rev-vdW-DF2 gives 1L-MoSe₂ on 1L-WSe₂ (antiparallel, AbA CbC) (sites lettered from the bottom, anions in capitals, strained to a common lattice, in an applied vertical field D/ε0, positive upward, atoms held fixed) (remark: not checked against measurements) an energy relative to AbA BaB stacking at -2 V/nm of 24.95 meV per unit cell, an energy relative to AbA BaB stacking at -1 V/nm of 24.96 meV per unit cell, an energy relative to AbA BaB stacking at -0.4 V/nm of 24.96 meV per unit cell, an energy relative to AbA BaB stacking at 0 V/nm of 24.96 meV per unit cell, an energy relative to AbA BaB stacking at 0.4 V/nm of 24.95 meV per unit cell and an energy relative to AbA BaB stacking at 1 V/nm of 24.95 meV per unit cell.